First-principles data

L12 MgAg₃
functional: r2SCAN + Boltzmann transport with electron-phonon scattering
remark: this method missed its lab check on Hall coefficients for a constant mean free path
initial slope dρ_H/dB of the ordinary Hall resistivity at 295 K (negative if electron-like): -0.520 ×10⁻¹⁰ m³/C
phonon-limited Hall mobility μ_H at 295 K: 17 cm²/(V s)

SrHg₂Sn₂ (C2/m), relaxed using the r2SCAN functional, b the shortest axis and a the longest
functional: r2SCAN + Boltzmann transport with a constant relaxation time
remark: this method missed its lab check on Hall coefficients for a constant mean free path; a component's sign depends on the scattering that is assumed
directionally averaged low-field Hall coefficient R_0 at T = 295 K: -3.08 ×10⁻¹⁰ m³/C

CaAg₂ (Imma), relaxed using the r2SCAN functional, a the shortest axis and c the longest
functional: r2SCAN + Boltzmann transport with a constant mean free path
remark: this method missed its lab check
ordinary R_H (B ∥ a, B → 0, 295 K): -7.36 ×10⁻¹⁰ m³/C
weak-field ordinary Hall coefficient at 295 K with the magnetic field along the b axis: -2.14 ×10⁻¹⁰ m³/C
R_H (ordinary, B → 0, B ∥ c, T = 295 K, negative if electron-like): -2.92 ×10⁻¹⁰ m³/C
directionally averaged low-field Hall coefficient R_0 at T = 295 K: -4.14 ×10⁻¹⁰ m³/C

V₂IrB₂ (Pnnm), r2SCAN-optimized geometry with lattice parameters c < a < b
functional: r2SCAN + Boltzmann transport with a constant relaxation time
remark: this method missed its lab check on Hall coefficients for a constant mean free path; a component's sign depends on the scattering that is assumed; so anisotropic that a polycrystal's value can lie far from the mean
ordinary R_H (B ∥ a, B → 0, 295 K): -2.29 ×10⁻¹⁰ m³/C
weak-field ordinary Hall coefficient at 295 K with the magnetic field along the b axis: -0.529 ×10⁻¹⁰ m³/C
R_H (ordinary, B → 0, B ∥ c, T = 295 K, negative if electron-like): -0.918 ×10⁻¹⁰ m³/C
directionally averaged low-field Hall coefficient R_0 at T = 295 K: -1.25 ×10⁻¹⁰ m³/C